With r2SCAN+rVV10, we obtain for tetragonal P42/nmc HfO2 co-doped with Al on 3.12% of cation sites and H on 1.56% of anion sites (stress-free, Hf31AlO63H SQS supercell, one configuration) (remark: not checked against measurements; the tetragonal cell is distorted, and is tetragonal only on average) a polycrystalline bulk modulus in the Hill approximation of 203 GPa and a polycrystalline shear modulus in the Hill approximation of 70 GPa.

Calculations on aluminum-doped monoclinic ZrO2 (P21/c) with a dopant cation fraction of 6.25%, compensating oxygen vacancies at a site fraction of 1.56% and the dopants filling neighboring cation planes one by one along the polar phase's c direction (no external stress, supercell composition Zr30Al2O63) with r2SCAN+rVV10 (remark: not checked against measurements) yield a polycrystalline bulk modulus in the Hill approximation of 173 GPa and a polycrystalline shear modulus in the Hill approximation of 79 GPa.

With DFT-LDA, we obtain for polar orthorhombic (Pca21) Hf0.5Zr0.5O2 with Sr on 3.12% of the cation sites and W on 3.12% of the cation sites (stress-free, one quasi-random Hf15Zr15SrWO64 cell) (remark: not checked against measurements) a polycrystalline bulk modulus in the Hill approximation of 218 GPa and a polycrystalline shear modulus in the Hill approximation of 108 GPa.

With HSE06 hybrid DFT, we obtain for polar o-Hf0.75Zr0.25O2 with 6.25% of the cations replaced by Al and 1.56% of the O sites left vacant as compensation (stress-free, Hf23Zr7Al2O63 SQS supercell, one configuration) (remark: not checked against measurements) a polycrystalline bulk modulus in the Hill approximation of 196 GPa and a polycrystalline shear modulus in the Hill approximation of 93 GPa.